r²SCAN gives a Ga atom (bonded to 4 O at 1.81 to 1.89 Å) (the higher in coupling of 2 such) in amorphous phase of In-Ga-Zn-O with 1:3:2 cation stoichiometry (undefected host, quenched structure no. 7) (remark: such values missed their lab check; a learned potential made the glass; the sign means little, as η is near 1) a C_Q(⁷¹Ga) of 14.1 MHz and an EFG tensor asymmetry of 0.93. PBE0-D3(BJ)//ωB97X-D3(BJ) predicts that the gas-phase dissociative electron attachment e⁻ + AlEt3 → AlEt2⁻ + C2H5 (remark: not checked against measurements) has a thermodynamic energy threshold E_thr at 0 K of 2.21 eV. ωB97M-V//ωB97X-D3(BJ) gives gaseous c-C5HF7 (name: 1,3,3,4,4,5,5-heptafluorocyclopentene) a weight of C-centered 2p orbitals in the vertical-ionization hole orbital of 72 %, a weight of F-centered 2p orbitals in the vertical-ionization hole orbital of 22 %, a hole-orbital weight outside the occupied free-atom shells (vertical ionization) of 6 % and a r_rms (ionized orbital, vertical ionization) of 1.5 angstrom. ωB97M(2) with measured sublimation enthalpies predicts that Ru(CO)₅(g) + 5 O₃(g) → Ru(s) + 5 CO₂(g) + 5 O₂(g) (remark: the same calculation in ωB97M-V missed its lab check) has a ΔHr at 298 K of -21.49 eV. scalar-relativistic MP2 gives an isolated pair of neutral Sc and Ti atoms (lowest electronic state found, relative to the separate atoms) (remark: not checked against measurements; less sure, as one determinant describes the pair poorly) an interatomic potential at 2 Å of 0.939 eV. ωB97M-V//PBE0-D3(BJ) gives the gas-phase reaction SnCl3(OSiMe3) → SnCl3 + OSiMe3 (remark: not checked against measurements) a BDE at 298 K of 377.7 kJ/mol, a reaction Gibbs energy, ΔrG, at T = 298 K and p = 1 bar of 323 kJ/mol, a reaction Gibbs energy, ΔrG, at T = 500 K and p = 1 bar of 283 kJ/mol and a reaction Gibbs energy, ΔrG, at T = 700 K and p = 1 bar of 244 kJ/mol. harmonic transition-state theory on optB88-vdW//rev-vdW-DF2 predicts that the reaction CH3N* → CH3* + N* on Si-terminated NbSi2(10-12) (remark: the same calculation in rev-vdW-DF2 missed its lab check on barriers; the surface itself rearranges) has a log10(kf/s⁻¹) at 200 °C of -4.3, a log10(kf/s⁻¹) at 300 °C of -1.1, a log10(kf/s⁻¹) at 400 °C of 1.1 and a log10 kb (s⁻¹ per site, unit coverages) at 300 °C of -5.1. transition-state theory on rev-vdW-DF2//r²SCAN+rVV10 gives the reaction RuO4 → RuO3* + O* at a full inhibitor layer of butylamine (bound by BuNH2 → C4H10N* + ½ H2; 6.1 per nm²), less one molecule per cell, on clean (111) surface of copper (in-plane cell area 1.48 nm², pressure of the gas 10 Pa) (remark: not checked against measurements; from a constrained structure, not a true saddle; the product can fall back, so it assumes a further step that takes 1 s; with estimated vibrations) a log10 of the site-normalized net reaction rate in s⁻¹ at 150 °C, with competing channels neglected of -8.0, a log10 of the site-normalized net reaction rate in s⁻¹ at 250 °C, with competing channels neglected of -6.3 and a log10 of the site-normalized net reaction rate in s⁻¹ at 350 °C, with competing channels neglected of -5.2.